Calculated properties

SnV₂C MAX phase / DFT-r2SCAN / hyperbolic bandwidth 0.00 eV / C* 3 / CIELAB L* 73.2 / redness (a*) 3 / b* 0.0 / minimum plasma energy over polarizations 3.69 eV